{"compound": "bare W(110) surface", "system": "Mo(CO)6 adsorbed on a full inhibitor layer of butylamine (bound by BuNH2 → C4H10N* + ½ H2; 6.1 per nm²), in-plane cell area 1.48 nm², pressure of the gas 10 Pa", "method": "transition-state theory on rev-vdW-DF2//r2SCAN+rVV10", "remark": "not checked against measurements; with estimated vibrations", "log10 θ_eq of the intact molecule at 250 °C, neglecting reactions": -10.7}
{"compound": "amorphous SiO2 surface with an OH density of 4.1 nm⁻²", "system": "MoCl5 adsorbed on a full inhibitor layer of butyltrihydroxysilane (bound by Si(nBu)(OH)3 + H* → SiC4H11O2* + H2O; 2.8 per nm²), in-plane cell area 1.45 nm², pressure of the gas 10 Pa", "method": "transition-state theory on HSE06-D3(BJ)//r2SCAN+rVV10", "remark": "not checked against measurements; one patch of a glass that a learned potential made; the slab has a lower form; with estimated vibrations", "log10 θ_eq of the intact molecule at 400 °C, neglecting reactions": -4.9}
{"compound": "amorphous Ta2O5 surface with an OH density of 4.7 nm⁻²", "system": "tetrakis(dimethylamido)hafnium adsorbed on a full inhibitor layer of ethanol (bound by EtOH + OH* → C2H5O* + H2O; 4.7 per nm²), in-plane cell area 1.27 nm², pressure of the gas 10 Pa", "method": "transition-state theory on ωB97M-V//r2SCAN+rVV10", "remark": "not checked against measurements; one patch of a glass that a learned potential made; the slab has a lower form; with estimated vibrations", "log10 θ_eq of the intact molecule at 250 °C, neglecting reactions": -5.8}
{"compound": "amorphous Si2N2O with 1.7 NH2, 3.4 OH and 3.4 NH per nm²", "system": "(dimethylamino)trimethylsilane adsorbed, 1.18 nm² cell, gas at 10 Pa", "method": "transition-state theory on rev-vdW-DF2//r2SCAN+rVV10", "remark": "not checked against measurements; one patch of a glass that a learned potential made; the slab has a lower form", "log10 θ_eq of the intact molecule at 250 °C, neglecting reactions": -7.8}
{"compound": "AlN(0001) with a mixed 3:1 NH2:NH3 termination, one group on every top Al atom", "system": "butanal adsorbed, in-plane cell area 1.00 nm², pressure of the gas 10 Pa", "method": "transition-state theory on ωB97M-V//r2SCAN+rVV10", "remark": "not checked against measurements; a lower, reacted state exists; the polar slab has an unscreened field", "log10 θ_eq of the intact molecule at 250 °C, neglecting reactions": -7.8}
{"compound": "amorphous Si3N4 with 4.3×10¹⁴ cm⁻² NH2 and 4.3×10¹⁴ cm⁻² NH", "system": "(dimethylamino)dimethyl(3,3,3-trifluoropropyl)silane adsorbed, in-plane cell area 1.16 nm², pressure of the gas 10 Pa", "method": "transition-state theory on ωB97M-V//r2SCAN+rVV10", "remark": "not checked against measurements; one patch of a glass that a learned potential made; the slab has a lower form", "log10 θ_eq of the intact molecule at 250 °C, neglecting reactions": -6.3}
{"compound": "bare Cu(111) surface", "system": "RuO4 adsorbed on a full inhibitor layer of hexanethiol (bound by HexSH → C6H13S* + ½ H2; 6.1 per nm²), less one molecule per cell,, in-plane cell area 1.48 nm², pressure of the gas 10 Pa", "method": "transition-state theory on optB88-vdW//r2SCAN+rVV10", "remark": "not checked against measurements; with estimated vibrations", "log10 θ_eq of the intact molecule at 250 °C, neglecting reactions": 0.0}
{"compound": "bare Ru(0001) surface", "system": "(1-ethyl-1,4-cyclohexadiene)(ethylbenzene)ruthenium adsorbed on a full inhibitor layer of trimethoxy(propyl)silane (bound by Si(nPr)(OMe)3 → SiC6H15O3* + ½ H2; 1.9 per nm²), in-plane cell area 1.57 nm², pressure of the gas 10 Pa", "method": "transition-state theory on optB88-vdW//r2SCAN+rVV10", "remark": "not checked against measurements; with estimated vibrations", "log10 θ_eq of the intact molecule at 250 °C, neglecting reactions": -5.9}
{"compound": "amorphous HfO2 surface with an OH density of 6.7 nm⁻²", "system": "tetrakis(dimethylamido)hafnium adsorbed on a full inhibitor layer of bis(dimethylamino)dimethylsilane (bound by SiMe2(NMe2)2 + H* → SiC4H12N* + C2H7N; 1.7 per nm²), in-plane cell area 1.19 nm², pressure of the gas 10 Pa", "method": "transition-state theory on optB88-vdW//r2SCAN+rVV10", "remark": "not checked against measurements; one patch of a glass that a learned potential made; with estimated vibrations", "log10 θ_eq of the intact molecule at 250 °C, neglecting reactions": -4.9}
{"compound": "bare Mo(110) surface", "system": "HfCl4 adsorbed, in-plane cell area 1.12 nm², pressure of the gas 10 Pa", "method": "transition-state theory on rev-vdW-DF2//r2SCAN+rVV10", "remark": "this method missed its lab check on desorption", "log10 θ_eq of the intact molecule at 250 °C, neglecting reactions": 0.0}
{"compound": "bare Co(0001) surface", "system": "tetrakis(dimethylamido)hafnium adsorbed on a full inhibitor layer of aniline (bound by aniline → C6H6N* + ½ H2; 2.0 per nm²), less one molecule per cell,, in-plane cell area 1.47 nm², pressure of the gas 10 Pa", "method": "transition-state theory on rev-vdW-DF2//r2SCAN+rVV10", "remark": "not checked against measurements; it binds more strongly between the inhibitors; rates may be too high at low temperature; with estimated vibrations", "log10 θ_eq of the intact molecule at 250 °C, neglecting reactions": -6.0}
{"compound": "amorphous Al2O3 with 7.2 OH per nm²", "system": "MoCl5 adsorbed on a full inhibitor layer of HCOOH (bound by HCOOH + OH* → CHO2* + H2O; 4.5 per nm²), less one molecule per cell,, 1.11 nm² cell, gas at 10 Pa", "method": "transition-state theory on rev-vdW-DF2//r2SCAN+rVV10", "remark": "not checked against measurements; one patch of a glass that a learned potential made; the slab has a lower form; with estimated vibrations", "log10 θ_eq of the intact molecule at 400 °C, neglecting reactions": -3.7}
{"compound": "amorphous TiO2 with 4.1 OH per nm²", "system": "MoO2Cl2 adsorbed on a full inhibitor layer of (dimethylamino)trimethylsilane (bound by SiMe3(NMe2) + H* → SiC3H9* + C2H7N; 3.4 per nm²), less one molecule per cell,, 1.46 nm² cell, gas at 10 Pa", "method": "transition-state theory on ωB97M-V//r2SCAN+rVV10", "remark": "not checked against measurements; one patch of a glass that a learned potential made; with estimated vibrations", "log10 θ_eq of the intact molecule at 400 °C, neglecting reactions": -7.8}
{"compound": "Cu2O(100) with a bridging OH density of 5.6 nm⁻², as a model of the native oxide on Cu", "system": "MoCl5 adsorbed on a full inhibitor layer of ethanol (bound by EtOH + OH* → C2H5O* + H2O; 5.6 per nm²), less one molecule per cell,, in-plane cell area 1.43 nm², pressure of the gas 10 Pa", "method": "transition-state theory on r2SCAN+rVV10", "remark": "not checked against measurements; with estimated vibrations", "log10 θ_eq of the intact molecule at 400 °C, neglecting reactions": -0.1}
{"compound": "adsorbate-free Si0.5Ge0.5(100) with p(2×2) dimer buckling", "system": "PCl3 adsorbed, in-plane cell area 1.22 nm², pressure of the gas 10 Pa", "method": "transition-state theory on r2SCAN+rVV10", "remark": "not checked against measurements; one random arrangement of the alloy", "log10 θ_eq of the intact molecule at 250 °C, neglecting reactions": -3.0}
{"compound": "clean TiN(100) surface", "system": "HfCl4 adsorbed on a full inhibitor layer of 3-hexyne (bound by hexyne → C6H9* + ½ H2; 2.8 per nm²), in-plane cell area 1.78 nm², pressure of the gas 10 Pa", "method": "transition-state theory on r2SCAN+rVV10", "remark": "not checked against measurements; its electronic state is in doubt; with estimated vibrations", "log10 θ_eq of the intact molecule at 250 °C, neglecting reactions": -9.1}